Calculated properties

Within r2SCAN on r2SCAN+rVV10 geometries, a C atom (bonded to 3 H and C) of intact adsorbed EtSH on a-HfO2 (6.7 F/nm²) (coverage 0.84 × 10¹⁴ cm⁻²) (remark: one small patch, and a learned potential made the glass; the surface is metastable, as it has a lower form) is found to have a Bader charge of C (ground state) of 0.02 e, a Bader charge of C (with the core hole, counting its charge) of -1.11 e and an adsorbate's gain of Bader electrons with the core hole (which overstates the charge transfer) of 0.07. Within r2SCAN on r2SCAN+rVV10 geometries, a C atom (bonded to O and Ru, and to 3 W of the surface) of intact adsorbed RuCpEt(CO)2 on adsorbate-free W (110) facet (coverage 0.88 × 10¹⁴ cm⁻²) is found to have a Bader charge of C (ground state) of -0.20 e, a Bader charge of C (with the core hole, counting its charge) of -0.72 e and an adsorbate's gain of Bader electrons with the core hole (which overstates the charge transfer) of 1.05.